According to DFT-r2SCAN, a Cu substitutional on Ag (site 2 of 2) in potassium silver cadmium selenide (KAgCdSe2) (#2) (1 in 6) (remark: doubtful: it includes the strain energy of another functional's geometry) has a ΔE_sub of -0.07 eV.